Computed values

We ran r²SCAN+rVV10 on amorphous Al86Hf14 oxide (remark: a learned potential made the glass; this method failed its lab check; its conductivities tend to be low) and found that its Allen–Feldman (AF) thermal conductivity at T = 300 K is 1.24 W/(m·K) and its thermal diffusivity α at 300 K is 0.494 mm²/s.